DFT results

Q: What does r2SCAN give for Ruddlesden-Popper strontium orthostannate [#139]?
A: The electron effective mass is 0.38 electron masses.

Q: What does r2SCAN give for Ca2PdPt3Sn4 [#115]?
A: The electrons per atom (filled shells, Pd 4d) is 9.4, the band centre from the Fermi level (filled shells, Pd 4d) is -3.28 eV, the electrons per atom (filled shells, Pt 5d) is 9.1, the band centre from the Fermi level (filled shells, Pt 5d) is -3.61 eV, the electrons per atom (filled shells, Sn 5s) is 1.5 and the band centre from the Fermi level (filled shells, Sn 5s) is -7.86 eV.

Q: What does r2SCAN give for Sr3In2Ge [#63]?
A: The field gradient Vzz (In) is -8.57 ×10²¹ V/m², the field gradient's asymmetry (In) is 0.70, the quadrupole coupling size (In) is 160 MHz, the highest NQR line (In) is 25.6 MHz, the field gradient Vzz (Ge) is -6.75 ×10²¹ V/m² and the field gradient's asymmetry (Ge) is 0.43.

Q: What does r2SCAN give for Y2IrPdSi4 [#38]?
A: The plasma frequency is 4.71 eV, the rms Fermi velocity is 6.80 ×10⁵ m/s, the resistivity times mean free path is 15.7 ×10⁻¹⁶ Ω m², the lowest plasma frequency is 2.70 eV, the highest plasma frequency is 5.58 eV and the resistivity times mean free path along best axis is 11.6 ×10⁻¹⁶ Ω m².

Task: estimate the r2SCAN result for HfZrNb14 [#65].
Answer: reflectance (450 nm) 53 %, reflectance (550 nm) 53 %, reflectance (633 nm) 58 % and reflectance (650 nm) 61 %

Task: estimate the r2SCAN result for La2PdCu4Ga3 [#115].
Answer: plasma frequency 4.41 eV, rms Fermi velocity 4.78 ×10⁵ m/s, resistivity times mean free path 13.0 ×10⁻¹⁶ Ω m², lowest plasma frequency 3.23 eV, highest plasma frequency 4.90 eV and resistivity times mean free path along best axis 10.5 ×10⁻¹⁶ Ω m²

Q: What does r2SCAN give for YBi2F11 [#72]?
A: The calculated band gap is 0.00 eV.

Task: estimate the r2SCAN result for Pd2As2O7 [#12].
Answer: calculated least direct gap slope with log volume -1.38 eV and hydrostatic bulk modulus 35.5 GPa

Task: estimate the r2SCAN result for SrIr2Ga5 [Immm].
Answer: resistivity times mean free path along worst axis 16.7 ×10⁻¹⁶ Ω m²

Q: What does r2SCAN give for Ca2Rh4InSn3 [#115]?
A: The mean Bader basin volume (Ca) is 14.6 Å³, the mean Bader basin volume (Rh) is 24.0 Å³, the mean Bader basin volume (In) is 20.3 Å³ and the mean Bader basin volume (Sn) is 22.4 Å³.

Q: What does r2SCAN+U give for MnHfTiO6 [#102]?
A: The electrons per atom (filled shells, O 2p) is 4.9 and the band centre from the valence band top (filled shells, O 2p) is -2.86 eV.

Task: estimate the r2SCAN result for Ca6Pd5Sn [#71].
Answer: states at the Fermi level 0.41 per eV per atom

Task: estimate the r2SCAN result for Y3CoRh [P21/m].
Answer: log moment slope with log volume 1.72 and hydrostatic bulk modulus 65.0 GPa

Task: estimate the r2SCAN result for Sc4RuAl3 [#123].
Answer: electrons per atom (filled shells, Sc 3d) 1.9, band centre from the Fermi level (filled shells, Sc 3d) -1.85 eV, electrons per atom (filled shells, Ru 4d) 7.4, band centre from the Fermi level (filled shells, Ru 4d) -2.16 eV, electrons per atom (filled shells, Al 3p) 2.4 and band centre from the Fermi level (filled shells, Al 3p) -2.50 eV

Q: What does r2SCAN give for the 121Sb Mössbauer spectrum of Pd3Bi2Sb2 [#12]?
A: The isomer shift against InSb (Sb) is -1.71 mm/s, the quadrupole coupling (Sb) is 2.48 mm/s, the field gradient Vzz (Sb) is -5.66 ×10²¹ V/m² and the field gradient's asymmetry (Sb) is 0.37.

Q: What does HSE06 give for RbInBr6 [#1]?
A: The calculated least direct gap is 3.24 eV and the calculated band gap with spin-orbit coupling is 3.11 eV.

Task: estimate the r2SCAN result for TiPd2Zn [Pmmn].
Answer: electrons per atom (filled shells, Ti 3d) 2.9, band centre from the Fermi level (filled shells, Ti 3d) -2.22 eV, electrons per atom (filled shells, Pd 4d) 9.3, band centre from the Fermi level (filled shells, Pd 4d) -3.74 eV, electrons per atom (filled shells, Zn 3d) 10 and band centre from the Fermi level (filled shells, Zn 3d) -7.51 eV

Task: estimate the r2SCAN result for Nb4NiRh4 [#139].
Answer: field gradient Vzz (Nb) -1.56 ×10²¹ V/m², field gradient's asymmetry (Nb) 0.84, quadrupole coupling size (Nb) 12.1 MHz, highest NQR line (Nb) 1.89 MHz, field gradient Vzz (Ni) -0.36 ×10²¹ V/m² and field gradient's asymmetry (Ni) 0.00

Q: What does r2SCAN give for Sr2Ti7O16 [#148]?
A: The elastic constant (C11) is 305 GPa, the elastic constant (C12) is 163 GPa, the elastic constant (C13) is 139 GPa, the elastic constant (C33) is 378 GPa, the elastic constant (C44) is 119 GPa and the elastic constant (C14) is 2.8 GPa.

Task: estimate the r2SCAN+rVV10 result for CuAsTe2 [#62].
Answer: elastic constant (C11) 79.1 GPa, elastic constant (C12) 17.7 GPa, elastic constant (C13) 18.1 GPa, elastic constant (C22) 86.8 GPa, elastic constant (C23) 31.6 GPa and elastic constant (C33) 57.0 GPa

Task: estimate the r2SCAN result for the 193Ir Mössbauer spectrum of SrIr6Ge3Si [#187].
Answer: mean isomer shift against Ir metal -0.91 mm/s

Q: What does HSE06 give for C16H12FeN6S4 [#14]?
A: The calculated band gap is 0.59 eV.

Task: estimate the r2SCAN result for Pd2HfIn [#123].
Answer: colour CIELAB (L*) 76, colour CIELAB (a*) 3, colour CIELAB (b*) 12 and colour CIELAB (C*) 13

Task: estimate the r2SCAN result for Ni7Ge2Si [#139].
Answer: interband ε2 (3 eV) 8.7 and interband ε2 (5 eV) 7.2